At the PBE0 level, monoclinic Zn2AgCu3Ge2Se8 (#5) (remark: doubtful: it includes the strain energy of another functional's geometry) shows an enthalpy of mixing ΔH_mix from the I-42m end members Ag2ZnGeSe4 and Cu2ZnGeSe4 of 7.610 meV per atom. At the PET-OMat-S (machine-learned potential) level, monoclinic ZnAgCuGeSe4 (#5) shows an enthalpy of mixing ΔH_mix from the I-42m end members Ag2ZnGeSe4 and Cu2ZnGeSe4 of 6.352 meV per atom.